ScZr₈ (space group #191), (101̄0) surface, 22.3 Å film by r²SCAN+SOC → WF 4.20 eV
HfSbS₄, P_S defect (next to 2 Hf and 1 Sb) in a sheet, 1 in 24 by BEEF-vdW → WF 6.20 eV
Fe₂PtPdNi₂ (space group #123), (110) surface, 3.7 Å film by PBEsol → WF 5.01 eV
ScCu₄P₂ (space group #166), (112̄0) surface, 5.9 Å film by HSEsol → WF 4.58 eV
MgRuNiAl (space group #216), (110) surface, 12.6 Å film by HSE12 → WF 4.41 eV
Ca₂ZnGa₆ (space group #12), (110) surface, 15.1 Å film by r2SCAN → WF 3.27 eV
Ta₆WMo (space group #139), (100) surface, 4.6 Å film by PBEsol → WF 4.68 eV
AuGa (space group #62), (110) surface, 4.7 Å film by r2SCAN → WF 4.53 eV
Ti₂ZrMoTe₈, neutral v_Ti defect in a sheet, 24-atom cell by PBEsol (remark: not the ground state) → WF 4.87 eV
SbSe₂ (space group #164), free-standing 2D crystal, 2 layers by HSE06+D3(BJ) → WF 5.45 eV
Y₂HfN₃ (space group #139), (001) surface, 14.1 Å film by HSE06 → WF 2.16 eV
La₄GeSb, film with its surfaces parallel to the (001) planes, about 9 Å thick (on the ordered crystal's own axes), with P for the outermost Sb by r2SCAN → WF 3.03 eV
Mn2Au3Al (space group P4mm), (110) surface, 9.5 Å film by PBEsol → WF 4.75 eV
IrPdSi2 (space group Pmc21), (010) surface, 6.1 Å film by r2SCAN → WF 4.28 eV
Ti₄Pt₅Zn (space group #123), (110) surface, 7.9 Å film by r2SCAN → WF 4.31 eV
Fe₂CoPt (space group #119), (100) surface, 3.6 Å film by r2SCAN → WF 4.21 eV
Nb₅Pt₄Cu (space group #123), (110) surface, 7.9 Å film by SG4 → WF 4.33 eV
Au₂Cu (space group #139), (001) surface, 21.9 Å film by HSE06 (remark: doubtful) → WF 4.90 eV
Ca₂YZn₃ (space group #123), (110) surface, 5.0 Å film by r2SCAN → WF 3.08 eV
YHf₂N₃, film with its surfaces parallel to the (112̄0) planes, about 10 Å thick (on the ordered crystal's own axes) by r2SCAN → WF 3.08 eV
HfAu₂Al (space group #194), (101̄0) surface, 3.8 Å film by BEEF-vdW → WF 4.36 eV
Sc₄PtIn₃ (space group #123), (110) surface, 4.6 Å film by PBEsol → WF 3.67 eV
Zr6InC (space group R-3), (11-20) surface, 4.3 Å film by r2SCAN → WF 3.40 eV
BaIrRhB2 (space group I-4m2), (100) surface, 3.9 Å film by HSE12s → WF 4.32 eV